DFT results

According to r2SCAN on r2SCAN+rVV10 geometries, the reaction Ga-O + HBr → Ga-Br + H-O of one molecule with one Ga-O bond in amorphous InGaZnO4 network (one scissile bond of 1.91 Å chosen for a low-energy product, 5 O around the attacked Ga, 3 Ga around the leaving O at 125° and 131° to the scissile bond) (remark: the same calculation in r2SCAN+rVV10 missed its lab check on reaction energies; a learned potential made the glass; other bonds change too; the search is unsure in glasses with a metal; the molecule falls apart with no barrier; includes a lasting rearrangement of the glass) has an E(product) − E(empty glass) − E(free molecule) of -0.44 eV.

At the rev-vdW-DF2 level, the elementary step RuF5* → RuF4* + F* on the F-precovered (11.2 per nm²) Al-terminated RuAl(100) surface (slab area 1.07 × 10⁻¹⁴ cm² per cell) (remark: this method puts whole depositions too far uphill; the surface itself rearranges; the layer rearranges into a higher form than its reference, and a lower one may exist) shows an energy of reaction with all species adsorbed separately of -1.28 eV.

According to RPBE//rev-vdW-DF2, HCOOH* dissociation to COOH* and H* on Ru(0001) with 1.9 preadsorbed methylcyclopentadienyl groups per nm² (slab area 1.59 × 10⁻¹⁴ cm² per cell) (remark: not checked against measurements) has an energy of reaction with all species adsorbed separately of -0.64 eV.

At the rev-vdW-DF2 level, the dissociation of adsorbed Al(CH2CHCH2)(C2H5)2 into adsorbed Al(CH2CHCH2)(C2H5) and C2H5 on the Al-terminated NiAl(100) surface (remark: this method puts whole depositions too far uphill) shows an energy of reaction with all species adsorbed separately of -0.71 eV.

According to optB88-vdW//rev-vdW-DF2, the reaction Al(Me-amd)I2* → Al(Me-amd)I* + I* on Al/Cu-terminated η2-CuAl(001) (axes b < c < a) (Me-amd: N,N'-dimethylacetamidinate) (remark: this method puts whole depositions too far uphill) has an energy of reaction with all species adsorbed separately of -0.23 eV.

According to r2SCAN+rVV10//rev-vdW-DF2, the reaction Ni(C2H4)Cl* → NiCl* + C2H4* on Al-terminated Ni2Al3(10-11) (remark: this method puts whole depositions too far uphill; a bond is so stretched that an adsorbate may be little more than its pieces) has an energy of reaction with all species adsorbed separately of -0.39 eV.

According to RPBE//rev-vdW-DF2, the reaction CH3O* → CH3* + O* on Si-terminated Mo5Si3(110) (remark: not checked against measurements) has an energy of reaction with all species adsorbed separately of -0.84 eV.

At the RPBE//r2SCAN+rVV10 level, the etch step (*Si)(*SiH)2Si• + IF5(g) → (*Si)(*SiH)2SiF + IF4(g) (the dangling bond taking F from IF5) on Si(110), with one H on each top Si atom (1.25 nm² cell) (remark: not checked against measurements; a state is metallic, and so sensitive to the k-mesh) shows a ΔE (separated reactants → adsorbed products) of -2.19 eV and a desorption energy of the gas-phase product of 0.23 eV.

According to optB88-vdW//rev-vdW-DF2, Si2H6* dissociating to SiH3SiH2* + H* on Ir(111) at 2.5 Me-amd/nm² (1.61 nm² cell, Me-amd: N,N'-dimethylacetamidinate) (remark: not checked against measurements; it may split as it lands; a bond is so stretched that an adsorbate may be little more than its pieces) has an energy of reaction with all species adsorbed separately of -1.90 eV.

According to HSE06-D3(BJ)//r2SCAN+rVV10, the reaction SiH3* → SiH2* + H* (decomposition of an adsorbed fragment; the group's H moves to a surface C atom that is bonded to its site) at the two atoms of one dimer (C-SiH3 and bare C) on otherwise H-covered diamond(001)-2×1 (1.01 nm² cell) (remark: not checked against measurements) has a reaction energy of -0.65 eV.

According to RPBE//rev-vdW-DF2, the dissociation of adsorbed Si3H8 into adsorbed SiH3SiH2 and SiH3 on the Co/Si-terminated CoSi(100) surface bearing 1.3 N,N'-diisopropylacetamidinate (iPr-amd) per nm² (1.56 nm² cell, iPr-amd: N,N'-diisopropylacetamidinate) (remark: not checked against measurements; an adsorbate has partly split; an adsorbed state may be short-lived; it may split as it lands) has an energy of reaction with all species adsorbed separately of -0.91 eV.

According to RPBE//rev-vdW-DF2, AlH(CH3)I* dissociating to Al(CH3)I* + H* on Al/Cu-terminated θ-CuAl2(101) (remark: this method puts whole depositions too far uphill) has an energy of reaction with all species adsorbed separately of -0.15 eV.

At the r2SCAN+rVV10//rev-vdW-DF2 level, the reaction (Cp)* → cyclo[CCHCHCHCH]* + H* on Si-terminated HfSi(210) (axes b < c < a) (remark: not checked against measurements) shows an energy of reaction with all species adsorbed separately of -0.01 eV.

According to r2SCAN+rVV10, the reaction O-H* + SiH2(NMe2)2 → O-SiH2(NMe2)* + HNMe2 (first ligand exchange) on α-cristobalite SiO2(101) with a single-silanol density of 4.9 nm⁻² (simulation box cross-sectional area: 1.63 nm2) (remark: not checked against measurements; other bonds change too) has an energy of reaction ΔEr (reactants and products both separated) of -0.91 eV, an energy of the adsorbed products relative to the separated reactants, prior to desorption of -1.65 eV and a desorption energy of the gas-phase product of 0.74 eV.

According to RPBE//rev-vdW-DF2, the Al(CH3)I2* → AlI2* + CH3* step on Al-terminated D0₂₃ ZrAl3(110) (remark: this method puts whole depositions too far uphill) has an energy of reaction with all species adsorbed separately of -0.13 eV.

At the rev-vdW-DF2 level, the reaction HfH(cyclo[CCHCHCHCH])Cp(NH)Cl* → HfH(cyclo[CCHCHCHCH])(NH)Cl* + (Cp)* on Hf/N-terminated HfN(100) (remark: this method puts whole depositions too far uphill) shows an energy of reaction with all species adsorbed separately of 0.01 eV.